Computed values

Br_O in GaInZnO4 (space group R3m, rhombohedral) (substitutional site 3a, first coordination shell 1 × Ga and 3 × Zn, average site-to-neighbour distance 1.98 Å) was studied in HSE06, where its dNN(Br–Zn) at q = +1 equals 2.40 Å and its Δr(Br) from the lattice site, q = +1 equals 0.32 Å.